Calculated properties

crystal, case, theory, remark, two-body interaction energy at 3.75 Å separation [eV], two-body interaction energy at 4 Å separation [eV]
free pair of neutral helium and barium atoms, "lowest state found, referenced to the free atoms", scalar-relativistic PBE0, not checked against measurements, 0.054, 0.032